Crystal & Symmetry & Case & Method & Result \\
\hline
Au1 O2 Sc1 & #166 & (11$\bar{2}$0) slab, outermost layer Au1 O2 Sc1, subsurface Au1 O2 Sc1, from the bulk band edges & DFT-r2SCAN & CBM depth below vacuum 2.22 eV \\
Sc4BBi2 & I4/mmm & (001) surface, ending in Sc over Bi & DFT-r2SCAN & work function 2.95 eV \\